Computed values

Cd3Sn2SeTe4 [I4/mmm] by vdW-DF → density of states within about 0.4 eV of the Fermi level 0.208 states/eV per atom
In5RhYb [P4/mmm], substitutional lanthanum on the ytterbium site (La_Yb), 1-in-4 replacement by PBEsol (remark: doubtful) → density of states within about 0.4 eV of the Fermi level 1.067 states/eV per atom
Al5Co2 [P63/mmc], substitutional nickel on the cobalt site (Ni_Co) (6-fold site), 1-in-8 replacement by OFR2 → density of states within about 0.4 eV of the Fermi level 0.275 states/eV per atom
Al8Ag3Y3 [C2/m], substitutional zinc on the aluminum site (Zn_Al) (5-fold site), 1-in-16 replacement by HSE06 → density of states within about 0.4 eV of the Fermi level 0.238 states/eV per atom
Pd3As [P1], substitutional silicon on the arsenic site (Si_As), 1-in-8 replacement by r2SCAN → density of states within about 0.4 eV of the Fermi level 0.420 states/eV per atom
Y2ScGa2 [P4/mbm], Lu substituting for Y, 1 in 12 by HSE06 → density of states within about 0.4 eV of the Fermi level 0.654 states/eV per atom
Hf4ZrSe5Te5 [P3m1] by SCAN+rVV10 → density of states within about 0.4 eV of the Fermi level 0.214 states/eV per atom
CoRhW2 [I4/mmm], substitutional ruthenium on the cobalt site (Ru_Co), 1-in-8 replacement by optB86b-vdW → density of states within about 0.4 eV of the Fermi level 0.643 states/eV per atom
VRh [P4/mmm], Zr substituting for V, 1 in 16 by r2SCAN → density of states within about 0.4 eV of the Fermi level 1.014 states/eV per atom
L12 Cu3Au, substitutional scandium on the copper site (Sc_Cu), 1-in-24 replacement by PBEsol → density of states within about 0.4 eV of the Fermi level 0.312 states/eV per atom
Y2HfZrN4 [P2/m], neutral Y-on-Hf antisite, 32-atom cell by PBEsol → density of states within about 0.4 eV of the Fermi level 0.203 states/eV per atom
Ag8Pt15IrZr8 [I-4m2] by LDA → density of states within about 0.4 eV of the Fermi level 0.371 states/eV per atom
Ni4RhSc [F-43m], substitutional platinum on the nickel site (Pt_Ni), 1-in-16 replacement by MS-PBEl → density of states within about 0.4 eV of the Fermi level 1.195 states/eV per atom, spin polarisation near the Fermi level -34.19 %, net spin moment of the cell 9.023 μB, largest spin moment on one atom 0.538 μB
Ta2Mo4B3C [Amm2] by r2SCAN → density of states within about 0.4 eV of the Fermi level 0.500 states/eV per atom
CuRhZrSi2 [I-4m2], substitutional gold on the copper site (Au_Cu), 1-in-5 replacement by HSEsol → density of states within about 0.4 eV of the Fermi level 0.338 states/eV per atom
In4Cu [C2/m], neutral carbon in an interstitial position (C_i), 30 atoms/cell by PBEsol → density of states within about 0.4 eV of the Fermi level 0.387 states/eV per atom